## pristine Ir(111), band of the antisymmetric C-H stretch of CH3 bonded to C (2 modes per cell) at the reacting site after the step Ru(EtCp)2 → C14H17Ru* + H* (Ru(EtCp)2 dissociates at a C-H bond of an ethyl's CH3), cell covering 1.0 square nanometres
rev-vdW-DF2 results
remark: such values missed their lab check in r2SCAN+rVV10; the product may have lower forms
harmonic wavenumber (intensity-weighted mean): 2988 cm-1

## otherwise clean 2×1-reconstructed Si(001) with one P atom at the closest like top site that shares no bond with the site, reaction SiH2Cl* → SiHCl* + H* (decomposition of an adsorbed fragment; the group's H moves to a surface Si atom that is three or more bonds from its site, and its Si atom bonds to a surface Si atom that is two bonds from its site) at the two atoms of one dimer (Si-SiH2Cl and Si-Cl), cell cross-section 2.36 nm² parallel to the surface
HSE06-D3(BJ)//r²SCAN+rVV10 results
remark: r2SCAN+rVV10 missed its lab check on barriers; a bare dimer is flat rather than buckled in some state; a lower path may exist; its electronic state is in doubt; the reference surface relaxed to a lower form
activation barrier: 1.17 eV

## aq. H<sub>2</sub>O<sub>2</sub> oxidation of Ga(OH)<sub>2</sub>(H<sub>2</sub>O)-PH<sub>2</sub> (Ga-P bond, GaP cluster model), 1 M etchant, +6 explicit H2O, multi-step oxidation
ωB97M-V/SMD//B3LYP-D4 results
remark: this method missed its lab check; probably too high, as this functional overestimates saddles with a long O-O bond; the metal has fewer neighbors than in many solids, so may react far more easily than its film; the metal may hold too few waters; ωB97M-V's barriers on metals are below measured ones
gas-phase electronic part of the Gibbs energy barrier at 25 °C: 130.7 kJ/mol
continuum solvation part of the Gibbs energy barrier at 25 °C: -21.7 kJ/mol
zero-point part of the Gibbs energy barrier at 25 °C: -10.2 kJ/mol
thermal enthalpy part of the Gibbs energy barrier at 25 °C: -1.5 kJ/mol
entropic (-TΔS) part of the Gibbs energy barrier at 25 °C: 1.9 kJ/mol

## monoclinic Hf<sub>0.25</sub>Zr<sub>0.75</sub>O<sub>2</sub>, space group P21/c, with Ti substituted on 6.25% of the cation sublattice, fully relaxed Zr<sub>23</sub>Hf<sub>7</sub>Ti<sub>2</sub>O<sub>64</sub> supercell, one special quasi-random structure
r²SCAN+rVV10 results
mean Bader charge of Ti: 2.35 e
mean Bader charge of Zr: 2.68 e
mean Bader charge of Hf: 2.72 e
mean Bader charge of O: -1.34 e

## amorphous In<sub>2</sub>O<sub>3</sub> (a-In<sub>2</sub>O<sub>3</sub>), In atom (bonded to 5 O; to 6 O without the defect; 2.77 Å from the defect) at interstitial H (charge -1; as a hydroxyl; nearest metals In at 2.6 Å, In at 2.7 Å, In at 2.7 Å, In at 2.8 Å and In at 2.9 Å)
LAK on r²SCAN geometries results
remark: such values missed their lab check, which had only other elements; a learned potential made the glass; it may ionize in a larger cell; metals trap two of the electrons, and in HSE06 such forms are almost never as stable as charge +1; includes a lasting rearrangement of the glass
quadrupole coupling C_Q of ¹¹⁵In: -157 MHz

## amorphous 1:1:2 indium-gallium-zinc oxide, In atom (bonded to 6 O at 2.10 to 2.54 Å), pristine, quenched model 7
LAK on r²SCAN geometries results
remark: such values missed their lab check, which had only other elements; a learned potential made the glass
quadrupole coupling C_Q of ¹¹⁵In: -244 MHz

## chlorinated α-Al2O3(0001), with 5.1 terminal Cl and 5.1 bridging OH per nm², recoil ejection of AlCl from the surface, kick along the outward normal to the group fragment of 1 Al and 1 Cl as a whole, which has 3 Al-O bonds to the surface and whose Al lies 2.09 Å below the highest atom, 1.37 nm² cell at 0 K
DFT (r2SCAN) results
mean length of its Al-O bonds to the surface (before the kick): 1.78 Å
Al-Cl bond length within the group (before the kick): 2.09 Å
total Bader charge of the group (before the kick): 1.66 e
Bader charge of the kicked Al (before the kick): 2.45 e
mean Bader charge of the O bonded to it (before the kick): -1.61 e

## non-crystalline HfO<sub>2</sub> carrying 6.7 fluorine atoms per nm² of surface, C atom (bonded to H, 2 C and Ru, and to Hf of the surface) of intact adsorbed Ru(EtCp)2, coverage = 0.84/nm2
PBEsol ΔSCF on r²SCAN+rVV10 geometries results
remark: not checked against measurements; one small patch, and a learned potential made the glass; the surface is metastable, as it has a lower form
core-level C 1s binding-energy shift (relative to C bonded to H, 2 C and Ru in gaseous Ru(EtCp)2, 1.43, 1.43 and 2.18 Å from its heavy neighbours): 0.30 eV

## short-circuited Al(111)/wurtzite AlN(0001)/Al(111) capacitor, 8 cation planes thick, fcc Al strained to fit the film, abrupt single-domain model, polarized from bottom to top, with one N vacancy in the layer of cation plane 4 from the bottom, one per 58 Å², neutral cell, planes counted from the interface that the polarization points away from
r²SCAN+rVV10 results
remark: not checked against measurements; an electrode reconstructed
density of states at the Fermi level in cation plane 7: 0.0043 per eV per cation
density of states at the Fermi level in cation plane 8: 0.035 per eV per cation

## OH-terminated α-cristobalite SiO<sub>2</sub>(101) with 4.9 single Si-OH groups per nm², band of the symmetric N-C stretch of CH3 bonded to N (3 modes per cell) at the reacting site after the step Zr-O-H* + Hf(NMe2)4 → Zr-O-Hf(NMe2)3* + HNMe2 (earlier: ZrCl4 binds at O-H and loses Cl as HCl, then H2O replaces the grafted group's Cl with OH, releasing HCl (three times)), cell covering 1.6 square nanometres
rev-vdW-DF2 results
remark: not checked against measurements; the product may have lower forms
infrared intensity (per cell, field normal to the surface): 120 km/mol

## MoCl<sub>4</sub>* + H* -> MoCl<sub>3</sub>* + HCl* on Mo/Si-terminated tetragonal MoSi<sub>2</sub> (110)
optB88-vdW//rev-vdW-DF2 results
remark: the same calculation in rev-vdW-DF2 missed its lab check; the path's real top is probably higher; only an estimate, as no saddle converged
activation barrier from the separately adsorbed reactants: 1.82 eV

## aqueous oxidation of the Si-Si bond of Si(NH2)3-SiH3 (a cluster model of silicon-rich nitride) by peracetic acid, 1 M etchant, +3 explicit H2O, multi-step oxidation
ωB97M-V/SMD//B3LYP-D4 results
remark: this method missed its lab check; the change with temperature is unreliable
Gibbs energy barrier at 80 °C (largest rise from the reactants or any minimum reached first): 46.7 kJ/mol
log10 of the Eyring rate per bond in s⁻¹ (80 °C, 1 mol/L of etchant): 6.0

## interstitial hydrogen near the interface between Si<sub>3</sub>N<sub>4</sub> and Si(111), 3.1 Å into amorphous Si<sub>3</sub>N<sub>4</sub> from interface 2, bonded to 2 Si at charge +1 and to 1 Si at charge -1, E<sub>F</sub> at the Si VBM, H<sub>2</sub> molecule reference
DFT (r2SCAN) results
remark: one site in one model; the H stays a proton, with its electrons on the stack's own atoms; not converged with the cell's size; not checked against measurements
formation energy (charge 0): -0.70 eV

## clean rhodium (111) surface, ordered monolayer of the carboxylic acid C9H18O2 (R-COOH → RCOO* + ½ H2, R = octyl)
r²SCAN+rVV10 on rev-vdW-DF2 geometries results
remark: this kind of calculation missed its lab check
packing density with the lowest energy per molecule (out of 4.02, 4.6 and 5.36): 4.02 molecules/nm²

## orthorhombic Sb<sub>2</sub>Se<sub>3</sub> (Pnma), lithium-for-antimony substitution (Li<sub>Sb</sub>), Wyckoff 4c, CN = 6 (Se), d<sub>avg</sub> = 2.95 Å
hybrid DFT (HSE06) results
transition level above valence band (0/-2): 0.45 eV
transition level below conduction band (0/-2): 1.00 eV

## TiSi (Pnma), interstitial Br, another low site, Br takes a site of Si and pushes that atom out, Br next to 5 Ti and 2 Si, host Si displaced off the lattice sites, 0.59 Å from the nearest ideal Si site
r²SCAN+rVV10 on rescaled r²SCAN geometries results
remark: not checked against measurements; the lowest interstitial has a host atom off its site, which may take a high barrier to reach; the small cell strains the interstitial, raising its energy
relative energy (above r2SCAN's most stable site, which has Br next to 5 Ti and 2 Si, host Si displaced off the lattice sites; without zero-point energy): 0.05 eV